DFT results

trigonal B2 Ru3 Ti1 in P3m1 by r2SCAN -> formation energy per atom -0.46 eV per atom
monoclinic Fe1 O4 P1 in C2 by r²SCAN+U -> calculated density 2.55 g/cm3, E_compound − E_competing phases 322 meV/atom [lab value: Fe1 O4 P1 (phase not stated): density 3.04 g/cm³]
Mo19O49 in P1 by r²SCAN+U (remark: the magnetic order is undecided) -> largest atomic magnetic moment 1.62 μ_B, magnetization 0.04 T, energy change from FM to the most stable non-FM ordering -14 meV per magnetic atom
monoclinic Au1 Bi1 Zn2 in P21/m by r²SCAN+rVV10 -> formation energy per atom -0.12 eV per atom
Ni3Ga3Sn4 in Im-3m by r2SCAN -> G-modulus 16 GPa, modulus of elasticity 46 GPa
tetragonal ordered Cs2Te0.5S0.5 in P4/mmm by r2SCAN -> net magnetic moment μ 0.00 μB/atom
orthorhombic Ge1 Ir1 Li2 O6 in Pnn2 by r2SCAN -> E_compound − E_competing phases 49 meV/atom
tetragonal B4 Ce1 Co1 in I4/mmm by r2SCAN -> average volume per atom 10.2 A^3/atom
cubic Li3 O4 P1 in P-43n by r2SCAN -> G-modulus 47 GPa, modulus of elasticity 116 GPa
monoclinic Cd4 Na5 O10 Re1 (131) in C2/m by r²SCAN+rVV10 -> surface formation energy 0.90 J/m²
cubic FeGe by PBEsol -> formation energy per atom -0.18 eV per atom
monoclinic Nb2 O5 Sr1 in P21 by r²SCAN+rVV10 -> calculated density 5.53 g/cm3, E_compound − E_competing phases 18 meV/atom, E_coh per atom 6.77 eV per atom, DOS at EF 0.09 per eV per atom
tetragonal B2 Co2 La1 in I4/mmm by r2SCAN -> G-modulus 88 GPa, modulus of elasticity 219 GPa
hexagonal Mg3 O5 Ti1 in P63/mmc by r2SCAN -> net magnetic moment μ 0.00 μB/atom
γ-In2Se3 in P61 by G0W0 with spin-orbit coupling -> calculated bandgap 2.17 eV [lab value: band gap 1.81 eV (γ)]
hexagonal La1 Rh1 in P63/mmc by r2SCAN -> net magnetic moment μ 0.00 μB/atom
V2OF2 in P-3m1 by r²SCAN+rVV10 -> formation energy per atom -2.68 eV per atom
tetragonal Fe1 N1 Ti2 in P4/nmm by r2SCAN -> formation energy per atom -1.07 eV per atom
tetragonal Ag4 Cu4 F32 K5 Tb1 in P4 by HSE06 (remark: 4f moments left out) -> net magnetic moment μ 0.00 μB/atom
cubic Ba3 Fe4 O9 in Im-3 by r²SCAN+U -> formation energy per atom -2.22 eV per atom
FeO in C2/m by r2SCAN -> net magnetic moment μ 0.00 μB/atom
monoclinic Mo1 N5 Y3 in C2/m by r2SCAN -> net magnetic moment μ 0.00 μB/atom
Ta2Ir6C in Fm-3m by r2SCAN -> net magnetic moment μ 0.00 μB/atom
triclinic Au3 P4 Sc2 in P-1 by r²SCAN+rVV10 -> calculated density 7.13 g/cm3, E_compound − E_competing phases 106 meV/atom, E_coh per atom 4.49 eV per atom, DOS at EF 0.08 per eV per atom
cubic Ag1 Cu2 Mg1 in Fm-3m by r2SCAN -> net magnetic moment μ 0.00 μB/atom
monoclinic Au3 P2 Y1 in C2/c by r²SCAN+rVV10 -> average volume per atom 20.6 A^3/atom
triclinic Ca2 Fe2 N5 Ta1 in P1 by r2SCAN -> calculated density 6.22 g/cm3, E_compound − E_competing phases 19 meV/atom, E_coh per atom 5.47 eV per atom
orthorhombic Ba4 Bi1 Sb1 Te1 in I212121 by optB86b-vdW -> average volume per atom 40.7 A^3/atom
LaRuB in P21/c by r2SCAN -> formation energy per atom -0.44 eV per atom
Ag2ScRuO5 in I4mm by r2SCAN -> largest atomic magnetic moment 1.17 μ_B, magnetization 0.00 T, magnitude of the spin polarization at the Fermi level 0.00 %, energy change from FM to the most stable non-FM ordering -6 meV per magnetic atom
BaCoPtO4 in P-1 by r²SCAN+U (remark: the magnetic order is undecided) -> largest atomic magnetic moment 2.61 μ_B, magnetization 0.18 T, energy change from FM to the most stable non-FM ordering -18 meV per magnetic atom
tetragonal Ba1 Cl1 F5 (102) in I4/mcm by r2SCAN -> surface formation energy 0.13 J/m²